- Mo((CH3)3CN)2 adsorbed on Mo/Si-terminated tetragonal MoSi2(110): optB88-vdW//rev-vdW-DF2 (remark: the same calculation in rev-vdW-DF2 missed its lab check) formation energy w.r.t. Mo(s) + CH4(g) + NH3(g) + H2(g) 3.75 eV
- single F-for-O substitution in an amorphous oxide with cation composition In:Ga:Zn = 2:3:1, averaged over sites, Fermi level at E_C, chemical potentials from ½F2 and ½O2: HSE06 (relaxed in HSE06) (remark: a learned potential made the glass; not checked against measurements) energy required to form the defect in charge state +1 -0.67 eV